First-principles data

| Formula | Space group | Functional | Result |
|---|---|---|---|
| SnGe5 | Imm2 | GFN1-xTB (tight binding) | cell volume per atom 25.4 A^3/atom |
| Sc4Zn3Al | R-3m | PBEsol | c33 191.4 GPa; c44 43.01 GPa; νH 0.254; isotropic aggregate VP 5.685 km s⁻¹; S-wave velocity of the polycrystalline material 3.265 km s⁻¹; ΘD (elastic) 410.4 K |
| Cu2HfSc | I4/mmm | PET-OMat-S (machine-learned potential) | bulk modulus B 108 GPa |
| In4HgAs4S | R3m | PBEsol | wavenumber of the lowest-lying optical phonon at the Brillouin zone centre (negative if imaginary) 22.48 cm-1 |